First-principles data

dissociative attachment process e + GeCl2Br → Cl⁻ + GeClBr in the gas phase by CCSD(T)//ωB97X-D3(BJ) (remark: not checked against measurements) -> reaction threshold energy from thermochemistry at 0 K -1.59 eV
gas-phase electron-impact dissociative ionization e + TaF3(NH2) → TaF3⁺ + NH2 + 2e by CCSD(T)//ωB97X-D3(BJ) (remark: not checked against measurements) -> reaction threshold energy from thermochemistry at 0 K 11.87 eV
YCl2(C2H4)⁻ formation by electron attachment to gas-phase YCl3(C2H4) with loss of a neutral chlorine atom by CCSD(T)//ωB97X-D3(BJ) (remark: not checked against measurements) -> reaction threshold energy from thermochemistry at 0 K 3.01 eV
gas-phase dissociative ionization e⁻ + ZnCl(OEt) → ZnCl + OEt⁺ (rearranged) + 2 e⁻ by ωB97M-V//ωB97X-D3(BJ) (remark: not checked against measurements) -> reaction threshold energy from thermochemistry at 0 K 9.73 eV
electron-impact ion-pair formation from gas-phase GeCl2(OH2) producing GeCl2⁻ and H2O⁺ by PBE0-D3(BJ)//ωB97X-D3(BJ) (remark: not checked against measurements) -> reaction threshold energy from thermochemistry at 0 K 11.47 eV
gas-phase DEA channel GaH3(thf) + e⁻ → GaH2(thf)⁻ (weakly bound fragment complex) + H, thf: tetrahydrofuran by B2GP-PLYP-D3(BJ)//ωB97X-D3(BJ) (remark: not checked against measurements) -> reaction threshold energy from thermochemistry at 0 K 2.72 eV
gas-phase EI fragmentation H2NO + e⁻ → [NH2]⁺ + O + 2e⁻ by r2SCAN-D4//ωB97X-D3(BJ) (remark: not checked against measurements) -> reaction threshold energy from thermochemistry at 0 K 15.00 eV
the gas-phase dissociative electron attachment e⁻ + SiF2Cl → SiF2 + Cl⁻ by ωB97M-V//ωB97X-D3(BJ) (remark: not checked against measurements) -> reaction threshold energy from thermochemistry at 0 K -1.12 eV
gas-phase dissociative ionization e⁻ + Hthd → thd + H⁺ + 2 e⁻, parent molecule: 2,2,6,6-tetramethyl-3,5-heptanedione (enol), thd: the neutral radical of the 2,2,6,6-tetramethyl-3,5-heptanedionato ligand by ωB97M-V//ωB97X-D3(BJ) -> reaction threshold energy from thermochemistry at 0 K 17.62 eV
gas-phase dissociative ionization e⁻ + ZrCl3(OtBu) → ZrCl2(OtBu)⁺ + Cl + 2 e⁻ by PBE0-D3(BJ)//ωB97X-D3(BJ) (remark: not checked against measurements) -> reaction threshold energy from thermochemistry at 0 K 11.88 eV
gas-phase ion-pair formation e⁻ + SiH3Me → SiH3⁺ + CH3⁻ + e⁻ by ωB97M-V//ωB97X-D3(BJ) (remark: not checked against measurements) -> reaction threshold energy from thermochemistry at 0 K 11.74 eV
dissociative (e,2e) ionization of gas-phase Si(NiPr2) to Si⁺ and neutral NiPr2 by B2GP-PLYP-D3(BJ)//ωB97X-D3(BJ) (remark: not checked against measurements) -> reaction threshold energy from thermochemistry at 0 K 11.89 eV
electron-impact ion-pair formation from gas-phase ZrF4(C2H4) producing ZrF4⁻ and C2H4⁺ by B2GP-PLYP-D3(BJ)//ωB97X-D3(BJ) (remark: not checked against measurements) -> reaction threshold energy from thermochemistry at 0 K 10.07 eV
process e⁻ + MoBr(CO)2 → MoBr(CO)⁻ + CO (DEA, gas phase) by PBE0-D3(BJ)//ωB97X-D3(BJ) (remark: not checked against measurements; a ground state's spin is unsure) -> reaction threshold energy from thermochemistry at 0 K -0.08 eV
gas-phase ion-pair formation e⁻ + HfCl2(NEtMe) → HfCl2⁻ + NEtMe⁺ (rearranged) + e⁻ by r2SCAN-D4//ωB97X-D3(BJ) (remark: not checked against measurements) -> reaction threshold energy from thermochemistry at 0 K 8.26 eV
gas-phase ion-pair formation e⁻ + PhPO3H2 → C6H6O2P⁺ (SMILES O=[P](O)c1ccccc1) + OH⁻ + e⁻, parent molecule: phenylphosphonic acid by PBE0-D3(BJ)//ωB97X-D3(BJ) (remark: not checked against measurements) -> reaction threshold energy from thermochemistry at 0 K 10.23 eV
the gas-phase dissociative electron attachment e⁻ + TiCl3 → TiCl2 + Cl⁻ by B2GP-PLYP-D3(BJ)//ωB97X-D3(BJ) (remark: not checked against measurements) -> reaction threshold energy from thermochemistry at 0 K 0.96 eV
gas-phase dissociative electron attachment e⁻ + Ru(allyl)Cl(CO)2 → RuCl(CO)2 + allyl⁻ by ωB97M-V//ωB97X-D3(BJ) (remark: not checked against measurements) -> reaction threshold energy from thermochemistry at 0 K 1.78 eV
gas-phase EI fragmentation BHBr + e⁻ → [BH]⁺ + Br + 2e⁻ by r2SCAN-D4//ωB97X-D3(BJ) (remark: not checked against measurements) -> reaction threshold energy from thermochemistry at 0 K 13.57 eV
gas-phase ion-pair formation e⁻ + HfCl3(NHMe) → HfCl2(NHMe)⁺ + Cl⁻ + e⁻ by CCSD(T)//ωB97X-D3(BJ) (remark: not checked against measurements) -> reaction threshold energy from thermochemistry at 0 K 8.68 eV
gas-phase DEA channel Mo(C6H6) + e⁻ → Mo⁻ + C6H6 by B2GP-PLYP-D3(BJ)//ωB97X-D3(BJ) (remark: not checked against measurements) -> reaction threshold energy from thermochemistry at 0 K 0.99 eV
reaction Sc(SH)(g) + e⁻ → Sc⁺(g) + SH⁻(g) + e⁻ by PBE0-D3(BJ)//ωB97X-D3(BJ) (remark: not checked against measurements; a ground state's spin is unsure) -> reaction threshold energy from thermochemistry at 0 K 7.50 eV
gas-phase dissociative electron attachment e⁻ + AlH2(hmds) → AlH2 + hmds⁻, hmds: bis(trimethylsilyl)amido by r2SCAN-D4//ωB97X-D3(BJ) (remark: not checked against measurements) -> reaction threshold energy from thermochemistry at 0 K 2.03 eV
gas-phase dissociative electron attachment e⁻ + Ni(MeCp) → Ni + MeCp⁻ by ωB97M-V//ωB97X-D3(BJ) (remark: not checked against measurements) -> reaction threshold energy from thermochemistry at 0 K 1.19 eV